DFT results

crystal; space group; system; theory; remark; result
RhAl3; P4/mmm; (110) surface, 6.0 Å film; WC; -; E_surf 1.73 J/m^2
ordered Hf0.5Zr0.5SSe; P3m1; Br at the S position (next to 3 Hf), under +2.4% of biaxial strain in the (0001) plane, 1 in 8; PBE+D3(BJ); doubtful; computed widest band gap in the vicinity of the Fermi level 0.574 eV
HfO2 (hafnium oxide); -; (100)-oriented film, about 10 Å thick, with Se for the outermost O; HSE06@PBE; -; computed bandgap 1.24 eV
ordered Ta0.5Nb0.5C; P4/mmm; -; r2SCAN; -; "lattice parameter a 3.164 Å; length of lattice vector c 4.474 Å"
MgF2 (magnesium fluoride); Imma; Zn at the Mg position, 1 in 8; MACE-MPA-0 (machine-learned potential); -; ΔE_sub 3.62 eV
In2PSb; R3m; (11-20) surface, 6.7 Å film; PBE; -; E_vac − E_CBM 4.41 eV
MoTaSe2S2; P-6m2; -; rev-vdW-DF2; doubtful: the average over energy may be far from the value at the Fermi level itself, and can even change the other way; mean density of states in a window of roughly ±0.4 eV centred on EF 0.365 states/eV per atom
L10 NiFe; P4/mmm; (101) surface, 10.1 Å film; PBEsol; -; "mean density of states in a window of roughly ±0.2 eV centred on EF 0.883 states/eV per atom; spin polarisation in the vicinity of the Fermi level -56.31 %; largest local magnetic moment (spin contribution) 2.728 Bohr magnetons"
ordered W0.5Mo0.5N; P3m1; -; PET-MAD-S 1.6 (machine-learned potential); -; lowest zone-center optical phonon frequency (negative if imaginary) 83.00 cm^-1
ordered Na0.5Li0.5AlO2; Pc; Mg at the Li position, 1 in 4; PBE; -; "lattice parameter a 5.162 Å; unit-cell parameter b 6.825 Å; length of lattice vector c 5.452 Å; mean distance between the dopant and its 3 nearest neighbours 2.073 Å; relative change in volume per atom 1.581 %"
MoW2Nb3; P3m1; -; MACE-MPA-0 (machine-learned potential); -; "stiffness matrix element C44 111.8 GPa; Poisson's ratio (Hill) 0.365; longitudinal sound velocity vl (polycrystalline) 5.574 km/s; shear sound speed (polycrystalline) 2.569 km/s; Debye characteristic temperature from elastic data 335.5 K"
Co4Mo3VSi4; P-43m; -; AM05; doubtful: it includes the strain energy of another functional's geometry; ΔE_mix vs. F-43m VCoSi and F-43m MoCoSi -3.283 meV atom⁻¹
ordered LiFeP0.5As0.5; P4mm; -; PBEsol; -; mean density of states in a window of roughly ±0.4 eV centred on EF 0.551 states/eV per atom
Li2N2S3O3; C2; -; PBE; -; electron effective mass 1.18 m₀
zinc-blende SnC; F-43m; (110) surface, 9.0 Å film, hydrogen-capped; WC; -; ionisation energy 4.48 eV
LiCoAs; P4/nmm; neutral As-on-Co antisite, 24-atom cell, from the pure elements; SevenNet-l3i5 (machine-learned potential); -; E_form 1.37 eV